PBEsol predicts that Sr<sub>12</sub>Si<sub>3</sub>GeO<sub>4</sub> [Pm, No. 6] has an atomic volume of 25.1 A^3/atom.
r2SCAN gives the (11-20) SrCaAu<sub>2</sub>Zn<sub>2</sub> surface [P-3m1, No. 164] (11.3 Å thick film) a γ<sub>surf</sub> of 0.85 J/m2.
optPBE-vdW predicts that the (10-11) face of elemental manganese (Mn) [R-3m, No. 166] (10.6 Å thick film) (remark: doubtful) has a work function φ of 4.86 eV. Experiment gives Mn (I-43m) a work function of 3.9 eV.
HSE06 gives TiW<sub>4</sub>Si<sub>10</sub> [I4/mmm, No. 139] a formation enthalpy of -0.38 eV per atom.
HSE06 gives a 2D sheet of CdCl$_{2}$SSn [No. 63] (1-layer-thick film) a theoretical electronic band gap of 3.93 eV. Measurements on bulk CdCl2SSn (orthorhombic) find a band gap of 2.87 eV.
PBEsol predicts that a (100) slab of Pt<sub>2</sub>Al (~11 Å thick) has a lattice parameter a of 4.062 Å, a b of 7.916 Å, a mean NN distance of 2.557 Å and a vertical distance between the top and bottom atoms of 9.942 Å.
rev-vdW-DF2 gives MgCuIn<sub>4</sub> [I4/mcm, No. 140] a N(E) within ~0.4 eV of E<sub>F</sub> of 0.309 states/eV per atom.
PBEsol predicts that the neutral point defect V<sub>Hf</sub> in HfRh<sub>4</sub>Zn<sub>2</sub>Ga [P4/mmm, No. 123] (32-atom host supercell, chemical potentials taken from the elemental phases) has a formation energy of 4.98 eV.